Relaxed structures from a DFT study of an adlayer of CO on Al/Ru-terminated RuAl(110)

They can include metastable forms and reference structures, such as a clean host or a free molecule. Learned potentials proposed many of the starting structures, and made any amorphous part.

A slab (Al32C12O12Ru32), relaxed in rev-vdW-DF2 with the first 32 atoms held:
88
Lattice="10.3674 0 0 -3.4558 9.7744 0 0 0 22.5" pbc="T T F"
Ru 0.864 1.222 6
Al 3.456 1.222 6
Ru 6.048 1.222 6
Al 8.639 1.222 6
Al 0 3.665 6
Ru 2.592 3.665 6
Al 5.184 3.665 6
Ru 7.776 3.665 6
Ru -0.864 6.109 6
Al 1.728 6.109 6
Ru 4.32 6.109 6
Al 6.912 6.109 6
Al -1.728 8.553 6
Ru 0.864 8.553 6
Al 3.456 8.553 6
Ru 6.048 8.553 6
Al 0 0 8.116
Ru 2.592 0 8.116
Al 5.184 0 8.116
Ru 7.776 0 8.116
Ru -0.864 2.444 8.116
Al 1.728 2.444 8.116
Ru 4.32 2.444 8.116
Al 6.912 2.444 8.116
Al -1.728 4.887 8.116
Ru 0.864 4.887 8.116
Al 3.456 4.887 8.116
Ru 6.048 4.887 8.116
Ru -2.592 7.331 8.116
Al 0 7.331 8.116
Ru 2.592 7.331 8.116
Al 5.184 7.331 8.116
Ru 0.879 1.21 10.235
Al 3.455 1.22 10.226
Ru 6.064 1.212 10.234
Al 8.638 1.22 10.226
Al 0.001 3.667 10.226
Ru 2.575 3.676 10.235
Al 5.185 3.667 10.226
Ru 7.761 3.678 10.235
Ru -0.847 6.099 10.235
Al 1.726 6.107 10.226
Ru 4.335 6.097 10.235
Al 6.911 6.107 10.226
Al -1.727 8.554 10.226
Ru 0.849 8.565 10.234
Al 3.457 8.554 10.226
Ru 6.031 8.563 10.234
Al 5.189 0 12.245
Al 10.362 0 12.245
Al 1.73 2.439 12.245
Al 6.91 2.448 12.245
Al -1.723 4.887 12.246
Al 3.451 4.887 12.246
Al -0.002 7.336 12.245
Al 5.185 7.327 12.245
Ru -0.864 2.444 12.411
Ru 4.32 2.444 12.412
Ru -2.592 7.331 12.411
Ru 2.592 7.33 12.411
Ru 2.592 0 12.663
Ru 7.775 0 12.663
Ru 0.864 4.887 12.663
Ru 6.048 4.887 12.662
C 1.613 0.621 14.175
C 6.859 0.71 14.175
C 1.779 4.174 14.175
C 7.021 4.256 14.175
C 5.075 5.518 14.175
C -0.051 5.6 14.175
C 5.236 9.064 14.175
C 0.115 9.152 14.175
C -0.862 2.445 14.29
C 4.32 2.445 14.29
C -2.592 7.329 14.29
C 2.59 7.329 14.29
O 1.289 0.811 15.271
O 6.57 0.949 15.271
O 2.067 3.934 15.271
O 7.341 4.061 15.27
O 4.755 5.713 15.271
O -0.339 5.84 15.271
O 5.525 8.825 15.271
O 0.438 8.962 15.271
O -0.861 2.446 15.447
O 4.321 2.446 15.447
O 2.589 7.327 15.447
O 7.775 7.328 15.447

A slab (Al32C12O12Ru32), relaxed in rev-vdW-DF2 with the first 32 atoms held:
88
Lattice="10.3674 0 0 -3.4558 9.7744 0 0 0 22.5" pbc="T T F"
Ru 0.864 1.222 6
Al 3.456 1.222 6
Ru 6.048 1.222 6
Al 8.639 1.222 6
Al 0 3.665 6
Ru 2.592 3.665 6
Al 5.184 3.665 6
Ru 7.776 3.665 6
Ru -0.864 6.109 6
Al 1.728 6.109 6
Ru 4.32 6.109 6
Al 6.912 6.109 6
Al -1.728 8.553 6
Ru 0.864 8.553 6
Al 3.456 8.553 6
Ru 6.048 8.553 6
Al 0 0 8.116
Ru 2.592 0 8.116
Al 5.184 0 8.116
Ru 7.776 0 8.116
Ru -0.864 2.444 8.116
Al 1.728 2.444 8.116
Ru 4.32 2.444 8.116
Al 6.912 2.444 8.116
Al -1.728 4.887 8.116
Ru 0.864 4.887 8.116
Al 3.456 4.887 8.116
Ru 6.048 4.887 8.116
Ru -2.592 7.331 8.116
Al 0 7.331 8.116
Ru 2.592 7.331 8.116
Al 5.184 7.331 8.116
Ru 0.894 1.198 10.242
Al 3.455 1.219 10.238
Ru 6.018 1.242 10.242
Al 8.642 1.226 10.194
Ru 2.622 3.642 10.242
Al 0.003 3.669 10.194
Al 5.182 3.663 10.238
Ru 7.745 3.686 10.243
Ru -0.894 6.129 10.242
Al 1.731 6.113 10.194
Ru 4.35 6.086 10.242
Al 6.91 6.106 10.238
Al -1.729 8.55 10.238
Ru 6.077 8.529 10.242
Ru 0.834 8.574 10.242
Al 3.459 8.556 10.194
Al 10.297 0.055 12.237
Al 6.987 2.399 12.24
Al 1.657 2.498 12.238
Al -1.653 4.843 12.241
Al 3.385 4.942 12.238
Al 0.075 7.286 12.24
Al 5.113 7.385 12.239
Al 1.803 9.73 12.241
Ru 7.803 0.041 12.398
Ru -0.836 2.485 12.398
Ru 0.892 4.928 12.398
Ru 2.619 7.372 12.398
Ru 4.296 2.41 12.653
Ru 6.024 4.853 12.654
Ru 7.752 7.297 12.652
Ru -0.887 9.741 12.655
C 1.532 0.532 14.155
C 5.235 1.697 14.154
C 3.262 2.976 14.155
C 6.962 4.141 14.157
C 4.989 5.419 14.155
C -1.676 6.584 14.153
C 6.718 7.863 14.154
C 0.05 9.028 14.157
C 7.967 0.239 14.259
C -0.676 2.685 14.259
C 1.055 5.127 14.259
C 2.78 7.572 14.259
O 1.159 0.668 15.243
O 5.521 1.436 15.246
O 2.891 3.11 15.244
O 7.247 3.88 15.249
O 4.616 5.555 15.243
O -1.39 6.323 15.246
O 6.348 7.997 15.244
O 0.335 8.767 15.249
O 8.081 0.385 15.401
O -0.563 2.832 15.4
O 1.169 5.272 15.401
O 2.893 7.718 15.4

A slab (Al32C12O12Ru32), relaxed in rev-vdW-DF2 with the first 32 atoms held:
88
Lattice="10.3674 0 0 -3.4558 9.7744 0 0 0 22.5" pbc="T T F"
Ru 0.864 1.222 6
Al 3.456 1.222 6
Ru 6.048 1.222 6
Al 8.639 1.222 6
Al 0 3.665 6
Ru 2.592 3.665 6
Al 5.184 3.665 6
Ru 7.776 3.665 6
Ru -0.864 6.109 6
Al 1.728 6.109 6
Ru 4.32 6.109 6
Al 6.912 6.109 6
Al -1.728 8.553 6
Ru 0.864 8.553 6
Al 3.456 8.553 6
Ru 6.048 8.553 6
Al 0 0 8.116
Ru 2.592 0 8.116
Al 5.184 0 8.116
Ru 7.776 0 8.116
Ru -0.864 2.444 8.116
Al 1.728 2.444 8.116
Ru 4.32 2.444 8.116
Al 6.912 2.444 8.116
Al -1.728 4.887 8.116
Ru 0.864 4.887 8.116
Al 3.456 4.887 8.116
Ru 6.048 4.887 8.116
Ru -2.592 7.331 8.116
Al 0 7.331 8.116
Ru 2.592 7.331 8.116
Al 5.184 7.331 8.116
Ru 0.895 1.202 10.242
Al 3.458 1.226 10.238
Ru 6.018 1.246 10.242
Al 8.637 1.219 10.194
Ru 2.622 3.646 10.242
Al -0.002 3.663 10.194
Al 5.186 3.67 10.238
Ru 7.747 3.69 10.242
Ru -0.893 6.133 10.242
Al 1.725 6.106 10.194
Ru 4.35 6.089 10.242
Al 6.913 6.113 10.238
Al 3.453 8.55 10.194
Ru 6.078 8.533 10.242
Al -1.726 8.557 10.238
Ru 0.835 8.577 10.242
Al 10.293 0.046 12.24
Al 6.983 2.392 12.238
Al 1.654 2.49 12.24
Al -1.657 4.836 12.238
Al 3.381 4.934 12.24
Al 0.071 7.279 12.238
Al 5.109 7.377 12.24
Al 1.799 9.723 12.238
Ru 9.476 2.404 12.398
Ru 0.836 4.848 12.398
Ru 2.564 7.291 12.398
Ru 4.292 9.735 12.398
Ru 2.617 0.037 12.656
Ru 4.345 2.481 12.656
Ru 6.073 4.924 12.656
Ru -2.567 7.368 12.656
C 1.683 0.757 14.157
C 5.379 1.915 14.157
C 3.41 3.201 14.157
C 7.108 4.359 14.157
C 5.138 5.644 14.157
C -1.532 6.802 14.157
C 6.866 8.089 14.157
C 0.196 9.246 14.157
C 9.311 2.197 14.258
C 0.671 4.642 14.258
C 2.399 7.085 14.258
C 4.126 9.529 14.258
O 1.399 1.022 15.249
O 5.754 1.782 15.245
O 3.127 3.466 15.249
O 7.482 4.225 15.245
O 4.855 5.91 15.249
O -1.158 6.669 15.245
O 6.583 8.354 15.249
O 0.571 9.113 15.245
O 9.195 2.046 15.399
O 0.555 4.491 15.399
O 2.284 6.934 15.399
O 4.011 9.378 15.399

A slab (Al32C13O13Ru32), relaxed in rev-vdW-DF2 with the first 32 atoms held:
90
Lattice="10.3674 0 0 -3.4558 9.7744 0 0 0 22.5" pbc="T T F"
Ru 0.864 1.222 6
Al 3.456 1.222 6
Ru 6.048 1.222 6
Al 8.639 1.222 6
Al 0 3.665 6
Ru 2.592 3.665 6
Al 5.184 3.665 6
Ru 7.776 3.665 6
Ru -0.864 6.109 6
Al 1.728 6.109 6
Ru 4.32 6.109 6
Al 6.912 6.109 6
Al -1.728 8.553 6
Ru 0.864 8.553 6
Al 3.456 8.553 6
Ru 6.048 8.553 6
Al 0 0 8.116
Ru 2.592 0 8.116
Al 5.184 0 8.116
Ru 7.776 0 8.116
Ru -0.864 2.444 8.116
Al 1.728 2.444 8.116
Ru 4.32 2.444 8.116
Al 6.912 2.444 8.116
Al -1.728 4.887 8.116
Ru 0.864 4.887 8.116
Al 3.456 4.887 8.116
Ru 6.048 4.887 8.116
Ru -2.592 7.331 8.116
Al 0 7.331 8.116
Ru 2.592 7.331 8.116
Al 5.184 7.331 8.116
Ru 0.867 1.22 10.173
Al 3.455 1.24 10.21
Al 8.636 1.214 10.206
Al 0.006 3.671 10.206
Al 5.197 3.665 10.214
Al 1.727 6.115 10.195
Al 6.917 6.097 10.213
Al -1.745 8.547 10.21
Ru 0.861 8.555 10.215
Al 3.451 8.553 10.195
Ru 6.036 1.227 10.261
Ru 2.602 3.67 10.272
Ru 7.776 3.666 10.277
Ru -0.873 6.119 10.261
Ru 4.314 6.114 10.286
Ru 6.047 8.542 10.272
Al 5.123 0.038 12.207
Al 0.014 0.053 12.21
Al 1.681 2.413 12.209
Al 6.941 2.39 12.232
Al -1.667 4.878 12.232
Al 3.513 4.871 12.219
Al 5.223 7.282 12.219
Al -0.053 7.377 12.206
Ru 2.573 0.015 12.401
Ru -0.821 2.413 12.454
Ru 0.903 4.915 12.58
Ru 2.476 7.415 12.63
Ru 4.307 9.728 12.582
Ru 4.281 2.441 12.682
Ru 6.121 4.836 12.728
Ru -2.596 7.368 12.683
C 2.265 5.712 13.898
C 4.02 8.173 13.895
C 3.151 2.955 14.145
C 7.266 4.033 14.078
C -0.182 1.956 14.173
C -1.633 6.862 14.242
C 1.567 8.071 14.178
C 6.912 8.251 14.152
C 2.478 0.086 14.276
C 7.796 0.758 14.293
C 5.085 1.73 14.251
C 0.152 4.606 14.288
C 5.36 5.363 14.382
O 2.495 5.653 15.06
O 4.155 7.97 15.056
O 2.733 3.048 15.22
O 7.594 3.803 15.173
O 6.687 8.612 15.228
O 0.15 1.718 15.255
O -1.286 6.78 15.341
O 1.256 8.305 15.263
O 2.451 0.108 15.432
O 7.871 1.017 15.415
O 5.282 1.45 15.354
O -0.069 4.449 15.41
O 5.143 5.508 15.503

A slab (Al32C13O13Ru32), relaxed in rev-vdW-DF2 with the first 32 atoms held:
90
Lattice="10.3674 0 0 -3.4558 9.7744 0 0 0 22.5" pbc="T T F"
Ru 0.864 1.222 6
Al 3.456 1.222 6
Ru 6.048 1.222 6
Al 8.639 1.222 6
Al 0 3.665 6
Ru 2.592 3.665 6
Al 5.184 3.665 6
Ru 7.776 3.665 6
Ru -0.864 6.109 6
Al 1.728 6.109 6
Ru 4.32 6.109 6
Al 6.912 6.109 6
Al -1.728 8.553 6
Ru 0.864 8.553 6
Al 3.456 8.553 6
Ru 6.048 8.553 6
Al 0 0 8.116
Ru 2.592 0 8.116
Al 5.184 0 8.116
Ru 7.776 0 8.116
Ru -0.864 2.444 8.116
Al 1.728 2.444 8.116
Ru 4.32 2.444 8.116
Al 6.912 2.444 8.116
Al -1.728 4.887 8.116
Ru 0.864 4.887 8.116
Al 3.456 4.887 8.116
Ru 6.048 4.887 8.116
Ru -2.592 7.331 8.116
Al 0 7.331 8.116
Ru 2.592 7.331 8.116
Al 5.184 7.331 8.116
Al 3.444 1.213 10.219
Ru 6.02 1.241 10.229
Al 8.631 1.232 10.216
Al 0.012 3.659 10.206
Al 5.188 3.68 10.219
Ru -0.896 6.132 10.214
Al 1.739 6.1 10.206
Al 6.906 6.107 10.204
Ru 6.052 8.55 10.22
Al -1.727 8.559 10.204
Al 3.443 8.557 10.216
Ru 0.857 1.212 10.266
Ru 2.612 3.651 10.256
Ru 7.779 3.67 10.269
Ru 4.326 6.119 10.266
Ru 0.861 8.548 10.269
Al 5.194 0.027 12.226
Al 10.313 0.022 12.231
Al 1.705 2.429 12.226
Al 6.889 2.425 12.226
Al -1.592 4.855 12.186
Al 3.462 4.914 12.226
Al 0.076 7.213 12.186
Al 5.145 7.375 12.231
Ru 7.765 0.008 12.423
Ru 0.9 4.862 12.443
Ru 6.137 4.908 12.623
Ru 7.689 7.392 12.63
Ru -0.854 9.684 12.624
Ru 9.495 2.419 12.678
Ru 4.285 2.468 12.676
Ru 2.613 7.347 12.678
C 7.621 5.668 13.861
C -1.074 8.033 13.861
C 3.142 3.278 14.048
C 5.165 1.846 14.242
C 0.045 1.874 14.247
C 8.366 2.865 14.158
C 3.436 6.668 14.247
C 6.838 7.996 14.223
C 1.816 8.264 14.158
C 0.591 5.08 14.289
C 4.325 9.772 14.302
C 2.629 0.522 14.407
C 5.569 4.679 14.407
O 7.987 5.557 14.985
O -0.847 7.724 14.985
O 7.96 2.943 15.238
O 2.842 3.49 15.153
O 1.608 8.62 15.238
O 5.494 1.614 15.322
O 6.547 8.204 15.319
O 0.303 1.68 15.357
O 0.491 5.152 15.437
O 3.707 6.492 15.357
O 2.759 0.711 15.537
O 5.434 4.493 15.537
O 4.334 9.767 15.46

A slab (Al32C13O13Ru32), relaxed in rev-vdW-DF2 with the first 32 atoms held:
90
Lattice="10.3674 0 0 -3.4558 9.7744 0 0 0 22.5" pbc="T T F"
Ru 0.864 1.222 6
Al 3.456 1.222 6
Ru 6.048 1.222 6
Al 8.639 1.222 6
Al 0 3.665 6
Ru 2.592 3.665 6
Al 5.184 3.665 6
Ru 7.776 3.665 6
Ru -0.864 6.109 6
Al 1.728 6.109 6
Ru 4.32 6.109 6
Al 6.912 6.109 6
Al -1.728 8.553 6
Ru 0.864 8.553 6
Al 3.456 8.553 6
Ru 6.048 8.553 6
Al 0 0 8.116
Ru 2.592 0 8.116
Al 5.184 0 8.116
Ru 7.776 0 8.116
Ru -0.864 2.444 8.116
Al 1.728 2.444 8.116
Ru 4.32 2.444 8.116
Al 6.912 2.444 8.116
Al -1.728 4.887 8.116
Ru 0.864 4.887 8.116
Al 3.456 4.887 8.116
Ru 6.048 4.887 8.116
Ru -2.592 7.331 8.116
Al 0 7.331 8.116
Ru 2.592 7.331 8.116
Al 5.184 7.331 8.116
Al 3.454 1.22 10.199
Ru 6.049 1.219 10.191
Al 8.65 1.237 10.207
Al 0.004 3.671 10.202
Al 5.187 3.661 10.201
Al 1.723 6.103 10.221
Al 6.91 6.107 10.2
Al 3.449 8.543 10.209
Al -1.734 8.555 10.201
Ru 6.045 8.553 10.191
Ru 0.862 1.229 10.267
Ru 2.598 3.665 10.29
Ru 7.783 3.666 10.267
Ru -0.867 6.115 10.29
Ru 4.308 6.114 10.266
Ru 0.872 8.543 10.265
Al 5.225 0.007 12.196
Al 6.919 2.405 12.211
Al 1.703 2.461 12.216
Al -1.704 4.869 12.216
Al 3.494 4.867 12.24
Al -0.034 7.363 12.239
Al 5.175 7.373 12.197
Al 6.873 9.767 12.211
Ru 7.787 0.016 12.393
Ru 4.372 2.333 12.57
Ru 6.037 4.859 12.57
Ru 7.653 7.342 12.57
Ru -0.889 9.757 12.57
Ru 9.5 2.438 12.692
Ru 0.89 4.927 12.712
Ru 2.617 7.369 12.668
C 2.908 1.55 13.873
C 7.4 5.696 13.873
C -0.007 1.652 14.205
C 5.277 1.915 14.186
C 8.478 2.987 14.208
C 1.906 4.369 14.227
C 0.025 5.708 14.223
C 3.685 6.906 14.181
C 6.956 8.051 14.188
C 1.824 8.228 14.177
C 7.811 0.049 14.271
C 5.27 4.548 14.273
C -0.93 8.936 14.276
O 2.805 1.71 15.047
O 7.586 5.653 15.047
O 0.238 1.338 15.29
O 5.637 1.687 15.258
O 8.103 3.114 15.293
O 2.267 4.256 15.319
O -0.202 6.014 15.314
O 4.086 6.867 15.266
O 6.619 8.312 15.26
O 1.653 8.596 15.261
O 7.83 0.075 15.427
O 5.033 4.403 15.395
O -0.989 8.668 15.398

A slab (Al32C13O13Ru32), relaxed in rev-vdW-DF2 with the first 32 atoms held:
90
Lattice="10.3674 0 0 -3.4558 9.7744 0 0 0 22.5" pbc="T T F"
Ru 0.864 1.222 6
Al 3.456 1.222 6
Ru 6.048 1.222 6
Al 8.639 1.222 6
Al 0 3.665 6
Ru 2.592 3.665 6
Al 5.184 3.665 6
Ru 7.776 3.665 6
Ru -0.864 6.109 6
Al 1.728 6.109 6
Ru 4.32 6.109 6
Al 6.912 6.109 6
Al -1.728 8.553 6
Ru 0.864 8.553 6
Al 3.456 8.553 6
Ru 6.048 8.553 6
Al 0 0 8.116
Ru 2.592 0 8.116
Al 5.184 0 8.116
Ru 7.776 0 8.116
Ru -0.864 2.444 8.116
Al 1.728 2.444 8.116
Ru 4.32 2.444 8.116
Al 6.912 2.444 8.116
Al -1.728 4.887 8.116
Ru 0.864 4.887 8.116
Al 3.456 4.887 8.116
Ru 6.048 4.887 8.116
Ru -2.592 7.331 8.116
Al 0 7.331 8.116
Ru 2.592 7.331 8.116
Al 5.184 7.331 8.116
Al 3.45 1.22 10.191
Ru 6.051 1.227 10.182
Al 8.653 1.232 10.209
Al 0.003 3.673 10.213
Al 5.183 3.664 10.205
Al 1.722 6.104 10.228
Ru 4.291 6.122 10.231
Al 6.904 6.104 10.218
Ru 6.059 8.543 10.234
Al -1.73 8.556 10.198
Al 3.46 8.553 10.213
Ru 0.863 1.233 10.256
Ru 2.592 3.669 10.281
Ru 7.792 3.658 10.252
Ru -0.863 6.112 10.31
Ru 0.879 8.549 10.26
Al 10.353 0.016 12.211
Al 5.231 0.051 12.185
Al 1.708 2.446 12.214
Al 6.914 2.408 12.222
Al 3.543 4.871 12.229
Al 8.62 4.87 12.239
Al 5.159 7.31 12.208
Al 0 7.359 12.237
Ru 7.809 0.026 12.405
Ru 6.021 4.834 12.445
Ru 4.342 2.355 12.552
Ru 7.675 7.324 12.647
Ru -0.885 9.741 12.56
Ru -0.856 2.468 12.692
Ru 0.961 4.921 12.716
Ru 2.611 7.409 12.667
C 2.967 1.484 13.881
C 2.078 4.266 14.136
C 6.658 8.121 14.084
C 1.826 8.397 14.109
C -0.024 1.669 14.21
C 5.254 2.201 14.206
C 8.537 3.155 14.189
C 8.103 6.309 14.198
C 3.556 6.882 14.233
C 7.711 0.2 14.271
C 5.736 4.863 14.305
C 0.388 5.78 14.308
C -1.01 8.928 14.264
O 2.855 1.62 15.057
O 2.508 4.151 15.207
O 6.353 8.312 15.186
O 1.639 8.831 15.169
O 0.232 1.344 15.288
O 5.638 2.072 15.286
O 8.209 3.342 15.283
O 8.134 5.998 15.312
O 3.874 6.79 15.34
O 7.722 0.275 15.426
O 0.368 6.16 15.401
O -1.097 8.661 15.386
O 5.627 4.837 15.455

A slab (Al32C14O14Ru32), relaxed in rev-vdW-DF2 with the first 32 atoms held:
92
Lattice="10.3674 0 0 -3.4558 9.7744 0 0 0 22.5" pbc="T T F"
Ru 0.864 1.222 6
Al 3.456 1.222 6
Ru 6.048 1.222 6
Al 8.639 1.222 6
Al 0 3.665 6
Ru 2.592 3.665 6
Al 5.184 3.665 6
Ru 7.776 3.665 6
Ru -0.864 6.109 6
Al 1.728 6.109 6
Ru 4.32 6.109 6
Al 6.912 6.109 6
Al -1.728 8.553 6
Ru 0.864 8.553 6
Al 3.456 8.553 6
Ru 6.048 8.553 6
Al 0 0 8.116
Ru 2.592 0 8.116
Al 5.184 0 8.116
Ru 7.776 0 8.116
Ru -0.864 2.444 8.116
Al 1.728 2.444 8.116
Ru 4.32 2.444 8.116
Al 6.912 2.444 8.116
Al -1.728 4.887 8.116
Ru 0.864 4.887 8.116
Al 3.456 4.887 8.116
Ru 6.048 4.887 8.116
Ru -2.592 7.331 8.116
Al 0 7.331 8.116
Ru 2.592 7.331 8.116
Al 5.184 7.331 8.116
Al 3.448 1.218 10.194
Ru 6.038 1.241 10.235
Al 8.643 1.207 10.198
Al -0.003 3.677 10.21
Ru 2.581 3.663 10.245
Al 5.194 3.669 10.177
Al 1.72 6.106 10.193
Ru 4.31 6.128 10.234
Al 6.915 6.094 10.198
Al -1.731 8.565 10.21
Ru 0.853 8.55 10.246
Al 3.466 8.556 10.177
Ru 0.859 1.228 10.281
Ru 7.784 3.653 10.296
Ru -0.87 6.115 10.281
Ru 6.056 8.54 10.296
Al 3.551 4.862 12.123
Al 1.823 9.75 12.124
Al 0.004 0.021 12.237
Al 6.936 2.364 12.209
Al 1.692 2.459 12.228
Al -1.724 4.908 12.238
Al -0.038 7.345 12.227
Al 5.207 7.251 12.209
Ru 4.238 2.443 12.629
Ru 6.037 4.815 12.625
Ru 2.509 7.33 12.628
Ru 4.309 9.702 12.625
Ru 2.694 0.011 12.655
Ru -0.86 2.461 12.713
Ru 0.966 4.898 12.653
Ru -2.59 7.349 12.714
C 4.265 0.71 13.845
C 2.538 5.599 13.844
C 5.708 3.207 13.916
C 3.975 8.097 13.917
C 8.542 3.361 14.13
C 6.81 8.249 14.131
C 3.224 2.818 14.212
C 1.491 7.704 14.209
C -0.052 1.803 14.3
C -1.787 6.689 14.303
C 7.566 0.657 14.361
C 5.831 5.543 14.361
C 0.48 4.741 14.471
C -1.249 9.625 14.472
O 4.708 0.556 14.939
O 2.978 5.445 14.938
O 5.82 3.011 15.08
O 4.086 7.901 15.081
O 8.281 3.669 15.215
O 6.549 8.557 15.216
O 2.81 2.82 15.287
O 1.076 7.704 15.284
O 0.199 1.597 15.406
O -1.538 6.48 15.409
O 7.563 0.922 15.482
O 5.825 5.808 15.482
O 0.408 4.587 15.611
O -1.321 9.468 15.612

A slab (Al32C14O14Ru32), relaxed in rev-vdW-DF2 with the first 32 atoms held:
92
Lattice="10.3674 0 0 -3.4558 9.7744 0 0 0 22.5" pbc="T T F"
Ru 0.864 1.222 6
Al 3.456 1.222 6
Ru 6.048 1.222 6
Al 8.639 1.222 6
Al 0 3.665 6
Ru 2.592 3.665 6
Al 5.184 3.665 6
Ru 7.776 3.665 6
Ru -0.864 6.109 6
Al 1.728 6.109 6
Ru 4.32 6.109 6
Al 6.912 6.109 6
Al -1.728 8.553 6
Ru 0.864 8.553 6
Al 3.456 8.553 6
Ru 6.048 8.553 6
Al 0 0 8.116
Ru 2.592 0 8.116
Al 5.184 0 8.116
Ru 7.776 0 8.116
Ru -0.864 2.444 8.116
Al 1.728 2.444 8.116
Ru 4.32 2.444 8.116
Al 6.912 2.444 8.116
Al -1.728 4.887 8.116
Ru 0.864 4.887 8.116
Al 3.456 4.887 8.116
Ru 6.048 4.887 8.116
Ru -2.592 7.331 8.116
Al 0 7.331 8.116
Ru 2.592 7.331 8.116
Al 5.184 7.331 8.116
Ru 0.854 1.24 10.235
Al 3.459 1.207 10.197
Al 8.631 1.218 10.194
Al 0.01 3.669 10.177
Al 5.18 3.677 10.21
Ru 7.764 3.663 10.246
Ru -0.874 6.128 10.235
Al 1.731 6.094 10.197
Al 6.903 6.106 10.193
Al -1.718 8.556 10.177
Al 3.452 8.565 10.21
Ru 6.036 8.55 10.245
Ru 6.042 1.228 10.281
Ru 2.6 3.653 10.297
Ru 4.313 6.115 10.281
Ru 0.872 8.54 10.297
Al -1.635 4.862 12.124
Al -3.363 9.75 12.124
Al 5.187 0.021 12.238
Al 1.751 2.364 12.209
Al 6.874 2.459 12.227
Al 3.458 4.909 12.238
Al 0.023 7.252 12.209
Al 5.145 7.346 12.227
Ru 9.42 2.443 12.629
Ru 0.852 4.815 12.626
Ru 7.692 7.33 12.628
Ru -0.876 9.702 12.625
Ru 7.876 0.011 12.655
Ru 4.322 2.461 12.714
Ru 6.148 4.899 12.654
Ru 2.593 7.349 12.715
C 9.448 0.714 13.845
C 7.72 5.6 13.845
C 0.522 3.211 13.918
C -1.209 8.098 13.917
C 3.356 3.36 14.132
C 1.627 8.249 14.131
C 8.404 2.819 14.211
C 6.673 7.705 14.209
C 5.13 1.802 14.302
C 3.397 6.688 14.303
C 2.378 0.658 14.361
C 0.646 5.545 14.361
C 5.662 4.74 14.471
C 3.935 9.625 14.472
O 9.889 0.559 14.94
O 8.159 5.447 14.939
O 0.632 3.015 15.081
O -1.099 7.902 15.081
O 3.095 3.668 15.217
O 1.365 8.558 15.216
O 7.99 2.821 15.286
O 6.258 7.706 15.284
O 5.38 1.595 15.408
O 3.645 6.479 15.409
O 2.373 0.923 15.482
O 0.64 5.811 15.482
O 5.59 4.585 15.611
O 3.863 9.469 15.612

A slab (Al32C16O16Ru32), relaxed in rev-vdW-DF2 with the first 32 atoms held:
96
Lattice="10.3674 0 0 -3.4558 9.7744 0 0 0 22.5" pbc="T T F"
Ru 0.864 1.222 6
Al 3.456 1.222 6
Ru 6.048 1.222 6
Al 8.639 1.222 6
Al 0 3.665 6
Ru 2.592 3.665 6
Al 5.184 3.665 6
Ru 7.776 3.665 6
Ru -0.864 6.109 6
Al 1.728 6.109 6
Ru 4.32 6.109 6
Al 6.912 6.109 6
Al -1.728 8.553 6
Ru 0.864 8.553 6
Al 3.456 8.553 6
Ru 6.048 8.553 6
Al 0 0 8.116
Ru 2.592 0 8.116
Al 5.184 0 8.116
Ru 7.776 0 8.116
Ru -0.864 2.444 8.116
Al 1.728 2.444 8.116
Ru 4.32 2.444 8.116
Al 6.912 2.444 8.116
Al -1.728 4.887 8.116
Ru 0.864 4.887 8.116
Al 3.456 4.887 8.116
Ru 6.048 4.887 8.116
Ru -2.592 7.331 8.116
Al 0 7.331 8.116
Ru 2.592 7.331 8.116
Al 5.184 7.331 8.116
Al 3.454 1.221 10.161
Al 8.638 1.221 10.161
Al -0.002 3.665 10.161
Al 5.182 3.665 10.161
Al 1.726 6.109 10.161
Al 6.91 6.109 10.161
Al -1.73 8.552 10.161
Al 3.454 8.552 10.161
Ru 0.862 1.221 10.293
Ru 6.045 1.221 10.294
Ru 2.59 3.664 10.294
Ru 7.773 3.664 10.294
Ru -0.866 6.108 10.293
Ru 4.318 6.108 10.293
Ru 0.862 8.552 10.293
Ru 6.045 8.552 10.293
Al 1.726 2.441 12.213
Al 6.91 2.441 12.212
Al 3.454 4.885 12.212
Al 8.638 4.885 12.213
Al -0.002 7.328 12.212
Al 5.182 7.328 12.212
Al 1.726 9.772 12.213
Al 6.91 9.772 12.212
Ru 4.316 2.441 12.595
Ru 9.499 2.441 12.594
Ru 0.86 4.884 12.594
Ru 6.044 4.884 12.595
Ru 2.588 7.328 12.594
Ru 7.771 7.328 12.595
Ru -0.868 9.771 12.595
Ru 4.316 9.771 12.594
C -0.414 1.401 14.148
C 4.77 1.4 14.148
C 1.314 3.843 14.147
C 6.497 3.843 14.147
C -2.142 6.287 14.147
C 3.042 6.288 14.147
C -0.414 8.731 14.148
C 4.771 8.731 14.147
C 2.123 1.022 14.153
C 7.307 1.022 14.153
C 3.851 3.466 14.153
C 9.034 3.466 14.153
C 0.395 5.909 14.153
C 5.579 5.909 14.153
C 2.123 8.354 14.152
C 7.308 8.353 14.153
O 4.757 1.161 15.28
O 9.941 1.161 15.28
O 2.133 1.26 15.286
O 7.317 1.26 15.285
O 1.3 3.604 15.279
O 6.484 3.603 15.28
O 3.86 3.704 15.286
O 9.044 3.704 15.285
O 3.028 6.048 15.28
O 8.212 6.047 15.28
O 0.404 6.147 15.285
O 5.588 6.147 15.286
O -0.426 8.491 15.28
O 4.757 8.491 15.279
O 2.133 8.592 15.285
O 7.317 8.591 15.286
